Calculated properties

SOGGA gives ordered PbSe0.5Te0.5 (space group P4/nmm) a cell volume per atom of 31 Å^3/atom.
HSE06 hybrid DFT predicts that CrTi3N4 (space group Pm-3m) has a net magnetization of 0.3 μ_B/atom.
rVV10 gives PtH2Br2 (space group Cmmm) a density ρ of 6.483 g/cm3, an average nearest-neighbor distance of 2.017 Å, an a-axis length of 6.894 Å, a cell length b of 7.199 Å, a c lattice constant of 3.684 Å and an average first-shell bond length around the H site of 1.678 Å.
HSE06 hybrid DFT predicts that Mg2SiGeAs4 (space group I-4) has a ΔE_f of -0.4 eV/atom.
r2SCAN+D3(BJ)-ATM gives ordered In0.2Al0.8Sb (space group I-4m2) a lowest optical-branch frequency at the BZ center (negative for an imaginary mode) of 42.59 cm⁻¹, an average ε_∞ of 10.81 and a zero-frequency electronic refractive index (directional average) of 3.288.
optB86b-vdW gives ordered Sn0.5Ge0.3Si0.2 (space group Cm) (remark: doubtful: it includes the strain energy of another functional's geometry) a ΔE_f of 0.1 eV/atom.
HSE06 hybrid DFT gives MgHgCd2Se4 (space group Pmm2) a calculated min. direct gap of 1.377 eV.
PET-MAD-S 1.6 (machine-learned potential) predicts that SnHgCu2Se2STe (space group Cm) has a bulk modulus B of 57 GPa.
PET-OMat-S (machine-learned potential) gives Sn2CdZnSb4 (space group I-4) an elastic tensor component C44 of 23.36 GPa, a polycrystalline Poisson's ratio ν (Hill average) of 0.310, a polycrystalline longitudinal elastic wave velocity v_l of 3.260 km s⁻¹, a S-wave velocity of the polycrystalline material of 1.711 km s⁻¹ and a Debye temperature from elastic constants of 174.9 K.
DFT (PBEsol) predicts that RhAu2Zn4 (space group I4/mmm) has an electronic density of states near the Fermi level (within about 0.2 eV) of 0.286 states/eV per atom, a Voigt–Reuss–Hill shear modulus of 52.05 GPa, a polycrystalline Young's modulus (Hill) of 138.7 GPa, an elastic tensor component C11 of 237.4 GPa, an elastic tensor component C12 of 62.46 GPa and an elastic tensor component C13 of 113.1 GPa.
revTPSS predicts that HgZn3O4 (space group P-4m2) has a ΔE_f of -1.0 eV/atom.
PET-OMat-S+D3(BJ) (machine-learned potential) predicts that Al3P2As (space group P-4m2) (at 3 GPa) has a directionally averaged lattice thermal conductivity κ_L at 300 K of 34.93 W/m-K, a phonon thermal conductivity perpendicular to the c-axis at 300 K of 40.23 W/m-K, a phonon thermal conductivity along the c-axis at 300 K of 24.33 W/m-K and an average lattice thermal conductivity of the isotopically pure crystal at 300 K of 34.93 W/m-K.